SrCa$_{5}$P$_{3}$At$_{3}$ (Cm)
functional: r²SCAN
cell volume per atom: 31.8 Å3/atom

BVO$_{4}$ (I4$_{1}$/amd)
functional: GGA-PBEsol
cell volume per atom: 7.9 Å3/atom